the reactant complex of the gas-phase oxidative addition RhCp + HCl → RhHCpCl (triplet) was studied in PBE0-D3(BJ)//ωB97X-D3(BJ) (remark: not checked against measurements), where its enthalpy at 298 K with respect to the infinitely separated reactants equals -50.9 kJ/mol.

Within ωB97M-V//ωB97X-D3(BJ), the reactant complex of the gas-phase protolysis Si(CH3)3(N(CH3)2) + HCOOH → Si(CH3)2(N(CH3)2)(OCHO) + CH4 (singlet) (remark: not checked against measurements) is found to have an enthalpy at 298 K with respect to the infinitely separated reactants of -48.3 kJ/mol.